NbW (Pm3̄m)
functional: GGA-PBEsol
ρ_calc: 13.96 g/cm³
average nearest-neighbor distance ⟨d_NN⟩: 2.776 Å
unit-cell edge length a: 3.205 Å
shortest interatomic distance involving W: 2.776 Å